According to HISS, the (001) surface of Rh8Ni in I4/mmm (7.5 Å film) has a density of states N(E) averaged over approximately EF ± 0.2 eV of 1.032 states/eV per atom.
At the HSE06 hybrid DFT level, substitutional chlorine on the fluorine site in Cu1 F3 K1 in Pm-3m (4.17% Cl) (remark: doubtful: the cells may differ in a second way, such as a distortion that only some of them made, so their differences needn't come from the stated change) shows a density of states N(E) averaged over approximately EF ± 0.4 eV of 0.192 states/eV per atom.